[optB88-vdW//rev-vdW-DF2] CH3C(CH2)CHC(CH2)CH2* + O* → CH3C(CH)CHC(CH2)CH2* + OH* on Ru(10-15) (remark: the same calculation in rev-vdW-DF2 missed its lab check): transition-state energy relative to the separately adsorbed reactants = 2.17 eV